Computed values

rev-vdW-DF2 run on Sc2Ge2Te5 [P-3m1, trigonal], biaxially strained by +1.2% in the (0001) plane finished: volume = 29.0 Å³ per atom